First-principles data

DFT (r2SCAN) gives Ta2NbRu3 (space group P4/mmm) a per-atom electron population of the occupied Ta(5d) states of 3.7, a barycentre of the filled part of the Ta 5d band referenced to the Fermi energy of -3.83 eV, a per-atom electron population of the occupied Nb(4d) states of 4.1, a barycentre of the filled part of the Nb 4d band referenced to the Fermi energy of -2.34 eV, a per-atom electron population of the occupied Ru(4d) states of 7.3 and a barycentre of the filled part of the Ru 4d band referenced to the Fermi energy of -3.36 eV.

DFT (r2SCAN) predicts that Ni3RhCu (space group P21/m, monoclinic) has a plasma energy ħω_p of 4.24 eV, an rms Fermi velocity ⟨v_F²⟩^(1/2) of 2.90 ×10⁵ m/s, a resistivity–mean free path product (ρλ) of 10.9 ×10⁻¹⁶ Ω m², a plasma frequency along the direction where it is lowest of 4.08 eV, a highest plasma frequency ωp in any direction of 4.40 eV and a ρ × λ (best axis) of 9.68 ×10⁻¹⁶ Ω m².